Calculated properties

crystal & space group & theory & remark & result \\
\hline
CrFe$_{3}$ & Pm-3n & PBEsol & doubtful & second-order elastic constant C$_{44}$ 86.31 GPa; highest spin moment of any atom 2.104 μ_B; ν$_{H}$ 0.258; longitudinal wave speed c$_{L}$ in a polycrystal 6.603 km/s; transverse sound velocity v$_{t}$ of the polycrystalline aggregate 3.773 km/s; Debye temperature derived from elastic moduli 560.3 K \\
Co$_{2}$Al$_{3}$ & P-3m1 & SevenNet-0 (machine-learned potential) & - & second-order elastic constant C$_{44}$ 51.01 GPa; ν$_{H}$ 0.320; longitudinal wave speed c$_{L}$ in a polycrystal 6.433 km/s; transverse sound velocity v$_{t}$ of the polycrystalline aggregate 3.311 km/s; Debye temperature derived from elastic moduli 463.4 K \\
CrTi$_{2}$MoN$_{4}$ & R3m & MACE-MPA-0 (machine-learned potential) & - & second-order elastic constant C$_{44}$ 128.8 GPa; ν$_{H}$ 0.333; longitudinal wave speed c$_{L}$ in a polycrystal 7.715 km/s; transverse sound velocity v$_{t}$ of the polycrystalline aggregate 3.857 km/s; Debye temperature derived from elastic moduli 608.1 K \\
Mg$_{2}$NiLi & Fm-3m & HSE12s & - & second-order elastic constant C$_{44}$ 36.83 GPa; ν$_{H}$ 0.279; longitudinal wave speed c$_{L}$ in a polycrystal 5.534 km/s; transverse sound velocity v$_{t}$ of the polycrystalline aggregate 3.066 km/s; Debye temperature derived from elastic moduli 405.2 K \\